r2SCAN meta-GGA predicts that In2AsP(110) contacted by Ba has an interface energy per unit area of -2.30 J/m^2.

HSE06 + SOC predicts that the Al0.5Ga0.5N/AlN heterojunction on a (0001) AlN substrate (remark: this method failed a lab check: barrier for holes) has a barrier height for holes going from Al0.5Ga0.5N to AlN of 0.451 eV.

HSE06 + SOC predicts that the In0.8125Ga0.1875As0.6875P0.3125/In0.25Al0.6875Ga0.0625As0.875P0.125 heterojunction on a (001) InP substrate has a barrier height for electrons going from In0.8125Ga0.1875As0.6875P0.3125 to In0.25Al0.6875Ga0.0625As0.875P0.125 of 0.755 eV, a barrier height for holes going from In0.8125Ga0.1875As0.6875P0.3125 to In0.25Al0.6875Ga0.0625As0.875P0.125 of 0.229 eV, a calculated E_g(In0.8125Ga0.1875As0.6875P0.3125) of 0.728 eV and a calculated E_g(In0.25Al0.6875Ga0.0625As0.875P0.125) of 1.71 eV.

r2SCAN+rVV10 with HSE06 band edges predicts that orthorhombic PrScO3(100) deposited on orthorhombic perovskite YScO3(001) (remark: 4f levels left out) has a barrier height for holes going from PrScO3 to YScO3 of -0.322 eV and a barrier height for electrons going from YScO3 to PrScO3 of -0.559 eV.

r2SCAN+rVV10 with HSE06 band edges gives cubic KMgF3(100) deposited on rhombohedral YOF(01-12), lattice match 2 a barrier height for holes going from KMgF3 to YOF of -1.95 eV and a barrier height for electrons going from YOF to KMgF3 of 1.19 eV.

r2SCAN+rVV10 with HSE06 band edges gives P-3m1 SnS2(0001) on R-3m NaInS2(10-11) a barrier height for holes going from SnS2 to NaInS2 of -1.24 eV and a barrier height for electrons going from NaInS2 to SnS2 of -1.76 eV.

r2SCAN+rVV10 gives Pnma Co2Si(101) on F-43m ZnS(110) a shortest film–substrate distance of 2.10 angstrom and an interface dipole potential step ΔV of 0.332 eV.

r2SCAN+rVV10 predicts that cubic MgSe(100) grown on TiO2(112) [I4_1/amd] has an interface separation energy of 1.16 J/m^2, a shortest film–substrate distance of 1.99 angstrom and an interface dipole potential step ΔV of -0.820 eV.

r2SCAN+rVV10 with HSE06 band edges gives Fm-3m LaBi(100) on R-3 BaSnF6(10-10) (remark: this method failed a lab check: a barrier's change between two metals on one substrate) an n-type SBH of 1.39 eV and a p-type SBH of 6.36 eV.

r2SCAN+rVV10 gives α-CaF2(111) grown on tetragonal CaMoO4(112) an interface separation energy of 0.780 J/m^2, a shortest film–substrate distance of 2.20 angstrom and an interface dipole potential step ΔV of 0.481 eV.

r2SCAN+rVV10 with HSE06 band edges predicts that cubic SrO(100) deposited on tetragonal SnO(001) has a barrier height for holes going from SrO to SnO of -0.890 eV and a barrier height for electrons going from SnO to SrO of 3.64 eV.

r2SCAN+rVV10 with HSE06 band edges predicts that I41/amd TiO2(101) on Pm-3m LaAlO3(110) has a barrier height for holes going from TiO2 to LaAlO3 of -0.221 eV and a barrier height for electrons going from LaAlO3 to TiO2 of -1.50 eV.

r2SCAN+rVV10 predicts that Cu3Au-type NbIr3(110) grown on cubic CeO2(110) (remark: this method failed a lab check: work of separation) has an interface separation energy of 3.00 J/m^2.

r2SCAN+rVV10 gives F-43m BeSe(110) on Cmcm CaPtO3(110) an interface separation energy of 2.16 J/m^2, a shortest film–substrate distance of 1.53 angstrom and an interface dipole potential step ΔV of -0.0140 eV.

DFT (PBEsol) gives orthorhombic Zr3P(111) surface in Pnma, #62 a γ_surf of 2.08 J/m^2.

r2SCAN meta-GGA predicts that trigonal TiNbNH in P3m1, #156 has an adhesion work on the Mg(0001) surface (r2SCAN meta-GGA) of 3.17 J/m^2.

r2SCAN+rVV10 predicts that hexagonal Pt2Si3(0001) grown on orthorhombic NiSi(001) has an interface separation energy of 2.77 J/m^2, a shortest film–substrate distance of 2.26 angstrom and a V_CPD of -0.0120 eV.

r2SCAN meta-GGA predicts that cubic V3Re4Co in Im-3m, #229 has a V/N of 13.6 Å^3/atom.

r2SCAN+rVV10 with HSE06 band edges predicts that the D019 Ti3Al(10-10)/B3 AlSb(110) contact (remark: this method failed a lab check: a barrier's change between two metals on one substrate) has an n-type SBH of 0.796 eV and a p-type SBH of 0.758 eV.

r2SCAN+rVV10 gives cubic Cs2PbCl6(100) grown on cubic Cs2SnCl6(100), lattice match 3 an interface separation energy of 0.570 J/m^2, a shortest film–substrate distance of 3.64 angstrom and an interface dipole potential step ΔV of 0.0733 eV.

r2SCAN+rVV10 with HSE06 band edges predicts that cubic NaF(100) deposited on cubic ZnSe(110) has a barrier height for holes going from NaF to ZnSe of -4.12 eV and a barrier height for electrons going from ZnSe to NaF of 2.37 eV.

r2SCAN+rVV10 predicts that Fm-3m Cu(111) on C2/m Sc2Si2O7(110) has a shortest film–substrate distance of 2.11 angstrom and an interface dipole potential step ΔV of 0.853 eV.

r2SCAN+rVV10 predicts that Fm-3m NaCl(100) on Fm-3m CaS(100), fit 2 has an interface separation energy of 0.238 J/m^2, a shortest film–substrate distance of 3.02 angstrom and an interface dipole potential step ΔV of -0.142 eV.

r2SCAN+rVV10 predicts that tetragonal CuInSe2(101) grown on rhombohedral RbNdO2(10-14) has an interface separation energy of 0.496 J/m^2, a shortest film–substrate distance of 2.05 angstrom and an interface dipole potential step ΔV of 1.69 eV.